First-principles data

Compound; System; Functional; Remark; Ga 1s BE shift (initial state only) vs. mean Ga BE of the defect-free film [eV]; Initial-state chemical shift of the Ga 1s XPS binding energy from the same atom's defect-free value [eV]
reduced-density amorphous InGaZnO4 (ρ = 4.75 g cm⁻³); "Ga atom (bonded to 4 O; 2.59 Å from the defect) at interstitial H (charge +1; as a hydroxyl; nearest metals Ga at 2.4 Å, Ga at 2.6 Å, Zn at 2.7 Å, Zn at 2.9 Å and In at 3.2 Å)"; r²SCAN; "not checked against measurements; a learned potential made the glass; without the cell's charged background, about 0.2 eV higher per unit of positive charge; with the core hole its sign may differ"; 0.01; 0.18